First-principles data

Ge₁₅Si (P3m1, trigonal), -1.2% biaxial strain in the (0001) plane
functional: DFT-PBE
remark: doubtful
energy relative to the unstrained cell: 3.107 meV/atom